Calculated properties

SnWO5 [Pmn21, orthorhombic]
functional: GGA-PBE
volume: 14 Å³ per atom

Rb2Na2PCl [R-3m, rhombohedral]
functional: GGA-PBE
volume: 39 Å³ per atom